First-principles data

r2SCAN run on Hf3CP(010) slab (Cmcm) finished: E_surf = 1.82 J m⁻²
r2SCAN run on LiW11Mo4 (Pm), spin-restricted finished: formation energy from the elements = 0.12 eV per atom
r2SCAN run on Eu5Zr3S12 (P-62m) finished: average volume per atom = 23.3 A^3/atom
r2SCAN run on RhCu2 (P-3m1) (remark: the magnetic order is undecided) finished: largest atomic magnetic moment = 0.29 Bohr magnetons, magnetisation μ_0M = 0.00 T, abs((N_↑ − N_↓)/(N_↑ + N_↓)) at E_F = 0.00 %, energy change from FM to the most stable non-FM ordering = -1 meV per magnetic atom
r2SCAN run on ytterbium titanate (Yb2Ti2O7) (Fd-3m) finished: mass per unit volume = 7.32 g/cm3, energy above the convex hull of competing phases = -14 meV per atom, cohesive energy per atom = 6.47 eV per atom [lab value: density 7310 kg/m³]
r2SCAN run on Ni2ZrGe (P21/c) finished: average volume per atom = 14.3 A^3/atom
r²SCAN+rVV10 run on Li2Ba5Sr4 (Pbam) finished: average volume per atom = 54.8 A^3/atom
r2SCAN run on lead polonide (PbPo) (Fm-3m), (110) face finished: E_surf = 0.26 J m⁻²